First-principles data

Formula, Symmetry, Method, Enthalpy of formation [eV per atom], experiment
Bi7CoO6(BO3)4, P1, r²SCAN+rVV10, -1.68, -
CdTe, -, r²SCAN+rVV10, -0.52, "formation enthalpy = -92.5 kJ/mol (single crystal, 298 K)"
orthorhombic Mg₂Fe₂Se₅, Pbcm, r²SCAN+rVV10, -0.80, -
orthorhombic Cu₃NiO₄, Pmma, r²SCAN+U, -0.88, -
orthorhombic Al₆Ge, Cmcm, r2SCAN meta-GGA, 0.04, -
trigonal Ca(ClO₄)₂, P3̄, r2SCAN meta-GGA, -0.67, Ca(ClO4)2 (Pbca): formation enthalpy = -176.09 kcal/mol (298 K)
tetragonal CoPt₂Zn, P4/mmm, r2SCAN meta-GGA, -0.37, -
ZnTiSb2O6, P21/c, r²SCAN+rVV10, -2.00, -